Simulation summary

Within PBEsol on HSE06 geometries, the C–Sc complex (C(O)–Sc(Hf)) in ordered Hf0.5Zr0.5O2 (#7) (polar orthorhombic phase, Hf and Zr in alternate (001) planes, charge 0, spin 1/2, on the O site with 2 Hf and 1 Zr at a mean 2.11 Å, about C1 symmetry, nucleus: O with 2 Hf at 2.13 to 2.18 Å and 2 Zr at 2.16 to 2.28 Å, 4.39 Å from the atom with the most spin) (remark: this charge is never the stable one) is found to have an isotropic ¹⁷O hyperfine coupling a of -8.53 MHz, an axial ¹⁷O hyperfine coupling b (A∥ = a + 2b) of -3.55 MHz, a quadrupole coupling eQVzz/h of ¹⁷O of -1.23 MHz and a net spin on the atom (in its Voronoi cell) of 0.022 electrons.
The Hf–vacancy complex (Hf(Al)–Va(Al)) in alpha-Al2O3 (#167) (charge +2, spin 2, about C1 symmetry, nucleus: O with 4 Al at 1.89 to 2.04 Å, 5.11 Å from the atom with the most spin) was studied in DD-PBE0 on HSE06 geometries (remark: the ground state is unsure), where its isotropic ¹⁷O hyperfine coupling a equals -9.98 MHz, its axial ¹⁷O hyperfine coupling b (A∥ = a + 2b) equals -9.09 MHz, its quadrupole coupling eQVzz/h of ¹⁷O equals -1.79 MHz and its net spin on the atom (in its Voronoi cell) equals 0.208 electrons.
Within DD-PBE0 on HSE06 geometries, the Lu–Sc complex (Lu(Hf)–Sc(Hf)) in baddeleyite-type HfO2 (charge -1, spin 1/2, about C1 symmetry, nucleus: O with 1 Sc at 2.10 Å, 1 Hf at 2.20 Å and 1 Lu at 2.24 Å, with the most spin) (remark: this charge is never the stable one) is found to have an isotropic ¹⁷O hyperfine coupling a of -40.3 MHz, an axial ¹⁷O hyperfine coupling b (A∥ = a + 2b) of -122 MHz, a quadrupole coupling eQVzz/h of ¹⁷O of -14.9 MHz and a net spin on the atom (in its Voronoi cell) of 0.829 electrons.
The C–Mg complex (C(O)–Mg(Ga)) in beta-Ga2O3 (#12) (charge 0, spin 1/2, on the O site with 3 Ga at a mean 1.91 Å and the Ga site with 6 O at a mean 2.00 Å, about C1 symmetry, nucleus: O with 3 Ga at 1.82 to 2.00 Å, 2.74 Å from the atom with the most spin) was studied in HSE06, where its isotropic ¹⁷O hyperfine coupling a equals -22.0 MHz, its axial ¹⁷O hyperfine coupling b (A∥ = a + 2b) equals -4.50 MHz, its quadrupole coupling eQVzz/h of ¹⁷O equals 4.68 MHz, its field-gradient asymmetry η equals 0.84, its net spin on the atom (in its Voronoi cell) equals 0.028 electrons and its net s spin on the atom (in its PAW sphere) equals 0.003 electrons.
Within r²SCAN on HSE06 geometries, the O–Te complex (O(As)–Te(As)) in zinc-blende GaAs (charge +1, spin 1/2, about C1 symmetry, nucleus: O with 3 Ga at 1.97 to 2.02 Å, part of the defect, 3.04 Å from the atom with the most spin) (remark: this charge is never the stable one; in a test radical the isotropic part was over 25% off the all-electron value) is found to have an isotropic ¹⁷O hyperfine coupling a of -144 MHz and an axial ¹⁷O hyperfine coupling b (A∥ = a + 2b) of -6.18 MHz.
Within HSE06, Ru incorporated on the Sn sublattice in rutile SnO2 (#136) (charge +1, spin 3/2, about D2h symmetry, nucleus: O with 3 Sn at 2.04 to 2.08 Å, 3.79 Å from the atom with the most spin, mean of 4 alike) is found to have an isotropic ¹⁷O hyperfine coupling a of -2.39 MHz, an axial ¹⁷O hyperfine coupling b (A∥ = a + 2b) of -0.58 MHz, a quadrupole coupling eQVzz/h of ¹⁷O of 6.74 MHz, a field-gradient asymmetry η of 0.22, a net spin on the atom (in its Voronoi cell) of 0.013 electrons and a net s spin on the atom (in its PAW sphere) of 0.001 electrons.
Fe on Y's site in cubic Y2O3 (Ia-3) (charge +1, spin 2, on the Y site with 6 O at a mean 2.28 Å, about Ci symmetry, nucleus: O with 1 Fe at 1.94 Å and 3 Y at 2.39 to 2.42 Å, 1.94 Å from the atom with the most spin, mean of 2 alike) was studied in PBEsol on HSE06 geometries, where its isotropic ¹⁷O hyperfine coupling a equals -3.39 MHz, its axial ¹⁷O hyperfine coupling b (A∥ = a + 2b) equals 2.72 MHz, its quadrupole coupling eQVzz/h of ¹⁷O equals -4.38 MHz and its net spin on the atom (in its Voronoi cell) equals 0.088 electrons.
Within r²SCAN on HSE06 geometries, the Ge–Si complex (Ge(La)–Si(La)) in hexagonal La2O3 (charge +1, spin 1/2, about C1 symmetry, nucleus: O with 1 Ge at 1.80 Å and 3 La at 2.51 to 2.72 Å, 1.8 Å from the atom with the most spin, mean of 2 alike) (remark: this charge is never the stable one; in a test radical the isotropic part was over 25% off the all-electron value) is found to have an isotropic ¹⁷O hyperfine coupling a of -43.6 MHz and an axial ¹⁷O hyperfine coupling b (A∥ = a + 2b) of -16.9 MHz.